First-principles data

At the LAK level, Au3PS4 (space group Pmn21) shows a hole effective mass (harmonic mean over directions) of 0.723 m₀.